1. CaMgPH (#166), (11-20) in-plane biaxial strain of +2%: HSE unit-cell parameter c 29.75 angstrom, mass density 2.096 g/cm3, mean nearest-neighbour distance 2.275 angstrom, smallest first-neighbour distance of phosphorus 2.522 angstrom, longest P bond length in the first coordination shell 2.541 angstrom, out-of-plane strain ε⊥ for the (11-20) orientation -1.077 %
2. Mo5RuAgAl (#25): BEEF-vdW volume 15.6 Å³ per atom
3. Sr2K3TlO4 (#8): HSE06+D3(BJ) formation energy per atom -1.80 eV atom⁻¹
4. CsRbTeF6 (#143), (0001) in-plane biaxial strain of -0.5%: SevenNet-l3i5 (machine-learned potential) volume 20.0 Å³ per atom
5. MgPtCuGa (#216): rVV10+SOC formation energy per atom -0.41 eV atom⁻¹
6. PdSnSb2 (Cmmm): HISS lowest optical phonon frequency at Γ (imaginary shown as negative) 37.39 cm^-1
7. Si5C (P3m1): GGA-PBEsol volume 16.6 Å³ per atom
8. In3Al2NSb4 (#160): PET-OMat-S (machine-learned potential) bulk modulus 44 GPa